r2SCAN+rVV10 run on β-Si3N4(0001) covered with NH2 (6.0 nm⁻²) and NH (6.0 nm⁻²), band of the symmetric N-H stretch of weakly hydrogen-bonded NH2 bonded to Si (2 modes per cell) at the reacting site after the step N-H* + HfBr4 → N-HfBr3* + HBr, 1.5 nm² cell (remark: such values missed their lab check in r2SCAN+rVV10; the product may have lower forms; rough for a hydrogen-bonded group) finished: anharmonic vibrational frequency in the Morse approximation = 3305 cm^-1
BEEF-vdW on rescaled rev-vdW-DF2 geometries run on substitutional Co at a site 0.3 Å below the Ru(10-11) surface (remark: the same calculation in rev-vdW-DF2 missed its lab check on pure metals; reference state: a lower magnetic state may have been missed) finished: segregation energy relative to the equivalent site 4.4 Å below the surface (negative if this site is favored) = -0.32 eV
HSE06-D3(BJ)//r2SCAN+rVV10 run on CuCl (110), reaction Cu* + Cl* + PEt3(g) → Cu vacancy + CuCl(PEt3)(g) at a top Cu atom (originally bonded to 3 Cl), 1.60 nm² cell (remark: not checked against measurements; the whole slab distorted, so it may not be the real surface) finished: overall energy of reaction per atom etched = 0.49 eV
r2SCAN+rVV10 run on amorphous InGaZnO4 surface model (OH coverage = 6.9 nm⁻²), band of the rock of CH3 bonded to N (mixed with the antisymmetric N-C stretch of CH3 bonded to N; the 4th highest in wavenumber of 4 such; one mode per cell) at the reacting site before the step O-H* + O-SiMe2(NMe2)* → (O)2SiMe2* + HNMe2 (earlier: SiMe2(NMe2)2 binds at O-H and loses NMe2 as HNMe2), 1.2 nm² cell (remark: such values missed their lab check in r2SCAN+rVV10; one small patch, and a learned potential made the glass) finished: harmonic frequency = 1072 cm^-1, vibrational wavenumber in the harmonic approximation with hydrogen exchanged for deuterium = 832 cm^-1
ωB97M-V//ωB97X-D3(BJ) run on gas-phase ligand exchange Hf(N(CH3)2)3Cp + Al(CH3)3 → Hf(N(CH3)2)2(CH3)Cp + Al(N(CH3)2)(CH3)2 finished: Eckart tunnelling factor κ at 100 °C for the highest TS = 1, Eckart tunnelling factor κ at 200 °C for the highest TS = 1, Eckart tunnelling factor κ at 300 °C for the highest TS = 1, Eckart tunnelling factor κ at 400 °C for the highest TS = 1
r2SCAN with HSE06 band edges run on hafnium(IV) silicate (#141), W_Hf (remark: spin-orbit coupling matters here, and is left out; less sure for a partly filled d or f shell; an unsure finite-size correction; the host's gap may be too narrow) finished: (-4/-1) level relative to the valence band maximum = 6.45 eV, (-4/-1) level's depth below the conduction band minimum = 0.79 eV
HSE06 run on interstitial N atom in the vicinity of the a-HfO2/a-InGaZn4O7 interface, 0.6 Å into the amorphous HfO2 from interface 2, bonded to 3 O at charge +5, bonded to 1 Hf + 1 In + 1 O + 1 Zn at charge -1 (remark: one site in one model; one charge is only metastable; includes a wider rearrangement of the stack; its depth differs with its charge; this method missed its lab check) finished: E(+2/+1) − E_V, with E_V of amorphous InGaZn4O7 = 2.53 eV, E_CBM(a-InGaZn4O7) − ε(+2/+1) = -0.06 eV, E(+2/+1) − E_V, with E_V of amorphous HfO2 = 2.53 eV, E_CBM(a-HfO2) − ε(+2/+1) = 3.02 eV
r2SCAN on HSE06 geometries run on ordered Hf0.5Zr0.5O2 (#7), Si_Hf–Si_Hf center, polar orthorhombic phase, Hf and Zr in alternate (001) planes, charge +1, spin 1/2, about C1 symmetry, nucleus: Si with 4 O at 1.64 to 1.67 Å, part of the defect, 2.88 Å from the atom with the most spin (remark: a lower, rearranged state exists) finished: Voronoi spin population of the atom = -0.003 electrons
LDA run on wurtzite ZnO with Cd on 25% of the cation sites, (0001) film at -3% biaxial strain, one quasi-random Zn36Cd12O48 cell, uniform polarization reversal through the layered hexagonal structure (remark: not checked against measurements) finished: polarization reversal barrier = 353.8 meV per formula unit, energy difference between the reversed and initial states at fixed dopant positions = 0.8 meV per formula unit, spontaneous polarization P_s (half the switched charge along c) = 96.4 μC cm⁻²
r2SCAN+rVV10 run on SiH2(NHtBu)2 adsorbed on Si(111), with one Cl on each top Si atom, coverage 0.65 per nm², intact finished: deformation energy of the surface = 0.00 eV, ΔE_def of the adsorbate = 0.07 eV, ΔE_int of the deformed adsorbate and slab = -0.57 eV, adsorption energy contribution from nonlocal vdW correlation = -0.42 eV
r²SCAN run on interstitial H atom in the vicinity of the a-Al2O3/a-Si3N4 interface, 4.6 Å into the amorphous Al2O3 from interface 1, bonded to 1 O at charge +1, bonded to 1 Al at charge -1, Fermi level at the VBM of amorphous Si3N4, against H2 molecules (remark: one site in one model; the H stays a proton, with its electrons on the stack's own atoms; not checked against measurements) finished: formation energy (q = 0) = 1.71 eV
HSE06 run on interstitial H near the interface of SiO2 on Si0.75Ge0.25(110) strained to Si, 9.4 Å into the Si0.75Ge0.25 from interface 2, bonded to 1 Ge + 1 Si at charge +1, bonded to 1 Si at charge -1 (remark: one site in one model; a metastable level; includes a wider rearrangement of the stack; its depth differs with its charge; this method missed its lab check) finished: Fermi level position above the Si0.75Ge0.25 VBM where the stable charge state changes between 0 and -1 = 0.31 eV, (0/-1) charge transition level below the CBM of Si0.75Ge0.25 = 0.59 eV, E(0/-1) − E_V, with E_V of amorphous SiO2 = 4.16 eV, E_CBM(a-SiO2) − ε(0/-1) = 3.32 eV
harmonic transition-state theory on r2SCAN+rVV10//rev-vdW-DF2 run on scission of surface-bound CNH2 into surface-bound NH2 and a carbon adatom on the Al termination of Ni2Al3(10-11) (remark: the same calculation in rev-vdW-DF2 missed its lab check on barriers) finished: log10 of the forward rate coefficient in s⁻¹ at 200 °C = 6.8, log10 of the forward rate coefficient in s⁻¹ at 300 °C = 8.0, log10 of the forward rate coefficient in s⁻¹ at 400 °C = 8.8, log10 of the backward rate constant in site⁻¹ s⁻¹ at 300 °C and unit coverages = -7.3
r²SCAN run on amorphous In-Ga-Zn oxide (In:Ga:Zn = 1:4:1), O atom (bonded to 2 In and 2 Ga; 3.28 Å from the defect) at interstitial H (charge -1; as H on metal; nearest metals Ga at 1.6 Å, Zn at 2.7 Å, Ga at 3.1 Å, Ga at 3.2 Å and Zn at 3.3 Å) (remark: such values missed their lab check; a learned potential made the glass; usually not the lowest form at this charge) finished: nuclear quadrupole coupling constant C_Q of ¹⁷O = -3.09 MHz, EFG asymmetry parameter η = 0.63
RPBE//rev-vdW-DF2 run on CH3C(CH2)CH2* → CH3C(CH)CH2* + H* on Al/Cu-terminated θ-CuAl2(101) (remark: not checked against measurements; the surface itself rearranges) finished: reaction energy E_rxn, non-interacting separate adsorbates = 0.26 eV
ωB97X-D3(BJ) run on first-order saddle point on the gas-phase protolysis pathway from SiBr4 + PH3 to PH2SiBr3 + HBr, singlet path finished: r_Si–Br (breaking bond) = 3.39 Å, Mayer bond order for the Si-Br bond being cleaved = 0.14, r_H–P (breaking bond) = 1.49 Å, Mayer bond order for the H-P bond being cleaved = 0.72, forming Si–P bond length = 2.25 Å, MBO(Si···P) for the bond being formed = 0.93